According to rSCAN, the (001) surface of Ru2GeSi [P21] (4.8 Å film) has a workfunction of 4.83 eV.

At the RPBE+D3 level, the Al3AsP2(11-20) surface [P3m1] (slab thickness = 5.9 Å) (remark: doubtful: it includes the strain energy of another functional's geometry) shows an E_surf of 1.03 J m⁻².